Calculated properties

According to r2SCAN+rVV10 with HSE06 band edges, RbSmSe₂(101̄4) [R3̄m] with a TaN(100) [Fm3̄m] overlayer (remark: this method failed a lab check: a barrier's change between two metals on one substrate; 4f levels left out) has a φBn of 0.37 eV and a φBp of 2.14 eV.
According to r2SCAN+rVV10 with HSE06 band edges, R-3m PtCoO2(0001) on P-3m1 CaZn2P2(10-11) (remark: this method failed a lab check: a barrier's change between two metals on one substrate) has a φBn of 0.59 eV and a φBp of 0.90 eV.
At the r2SCAN+rVV10 with HSE06 band edges level, La₂O₂Se(0001) [P3̄m1] with a Ta₂N(112̄1̄) [P3̄1m] overlayer (remark: this method failed a lab check: a barrier's change between two metals on one substrate) shows a φBn of 0.55 eV and a φBp of 2.72 eV.
According to r2SCAN with hybrid band edges, the amorphous Hf₀.₉P₀.₁O₂.₀₅/MoS₂ monolayer insulator-semiconductor interface (remark: a learned potential made the glass; this method failed its lab check) has a conduction band offset (CBO, Hf₀.₉P₀.₁O₂.₀₅ relative to MoS₂) of 2.424 eV and a valence band offset (VBO, barrier for holes) of 1.885 eV.